crystal & space group & functional & result \\
\hline
LaNaS$_{2}$ & R3m, #160 & GGA-PBEsol & ε$_{s}$ 15.4 \\
CsRbCdBe$_{2}$O$_{4}$ & Cm, #8 & r²SCAN & avg. NN distance at the Be site (4 neighbors) 1.723 Å \\